{"compound": "SrIn₂GeO₆", "space_group": "Iba2, #45", "method": "r2SCAN meta-GGA", "formation energy [eV per atom]": -2.17}
{"compound": "CuInTe₂ (copper indium ditelluride)", "space_group": "P-3m1, #164", "system": "nonmagnetic calculation", "method": "r2SCAN+rVV10", "formation energy [eV per atom]": -0.24, "experiment": "CuInTe2 (I-42d): formation enthalpy = -107.1 kJ/mol, or -0.2775 eV/atom"}
{"compound": "FeIn4SbO10", "space_group": "Pm", "method": "r2SCAN+U", "formation energy [eV per atom]": -1.79}
{"compound": "Sc₃BSe₆", "space_group": "P-3, #147", "method": "r2SCAN+rVV10", "formation energy [eV per atom]": -1.44}
{"compound": "Cs3Li2I5", "space_group": "Pnma", "method": "r2SCAN meta-GGA", "formation energy [eV per atom]": -1.61}
{"compound": "Sc2SnTe5", "space_group": "C2/m", "method": "r2SCAN+rVV10", "formation energy [eV per atom]": -0.93}
{"compound": "CsCl-type RbBr", "space_group": "Pm-3m", "method": "r2SCAN+rVV10", "formation energy [eV per atom]": -1.99, "experiment": "RbBr (Fm-3m): formation enthalpy = -394.59 kJ/mol (298 K)"}
{"compound": "CaNdNi6", "space_group": "R-3m", "method": "r2SCAN meta-GGA", "formation energy [eV per atom]": -0.20}
{"compound": "SrCu2Sn2Bi4", "space_group": "P21/m", "method": "r2SCAN meta-GGA", "formation energy [eV per atom]": -0.19}
{"compound": "Cs₂MnGaO₄(OH)₄", "space_group": "I-4, #82", "method": "r2SCAN+rVV10", "formation energy [eV per atom]": -1.50}
{"compound": "IrI₂Br₂", "space_group": "Immm, #71", "method": "r2SCAN+rVV10", "formation energy [eV per atom]": -0.16}
{"compound": "In7GaP8", "space_group": "F-43m", "method": "r2SCAN+rVV10", "formation energy [eV per atom]": -0.36}
{"compound": "Zr₃Pd₄As₄", "space_group": "Pm, #6", "method": "r2SCAN meta-GGA", "formation energy [eV per atom]": -0.93}
{"compound": "ZrRuP₂", "space_group": "Cmcm, #63", "method": "r2SCAN+rVV10", "formation energy [eV per atom]": -0.85}
{"compound": "Sc₃N", "space_group": "P6₃/mmc, #194", "method": "r2SCAN meta-GGA", "formation energy [eV per atom]": -1.09}
{"compound": "Mo2PdCu", "space_group": "P4mm", "method": "r2SCAN meta-GGA", "formation energy [eV per atom]": -0.04}